First-principles data

Calculations on an O atom (bonded to 2 In and 1 Zn; 2.97 Å from the defect) at an O vacancy holding two H (charge 0; as two H on metals; the missing O was bonded to 3 In and 1 Zn; nearest metals In at 2.1 Å, In at 2.3 Å, Zn at 2.3 Å, In at 2.4 Å and Zn at 2.9 Å) in amorphous InGaZnO₄ with r2SCAN (remark: such values missed their lab check; a learned potential made the glass; includes a lasting rearrangement of the glass; the sign means little, as η is near 1) yield an electric quadrupole coupling constant C_Q of the O-17 nucleus of 3.91 MHz and an electric field gradient asymmetry parameter of 0.93.